regular Si atom (as a self-trapping site) near the interface of SiO2 on Si3N4, 5.4 Å into the amorphous Si3N4 from interface 1, at a site bonded to 4 N, Fermi level at the VBM of amorphous Si3N4
functional: DFT-r2SCAN
remark: one site in one model; the carrier is trapped on other atoms nearby; not converged with the cell's size; not checked against measurements
E$_f$(q = -2) relative to the neutral as-built site: 5.99 eV

regular O atom (as a self-trapping site) near the interface of amorphous Al2O3 on amorphous InGaZn4O7, 1.8 Å into the amorphous Al2O3 from interface 1, at a site bonded to 2 Al, Fermi level at the VBM of amorphous InGaZn4O7
functional: HISS
remark: one site in one model; not checked against measurements
E$_f$(q = 0) relative to the neutral as-built site: 0.00 eV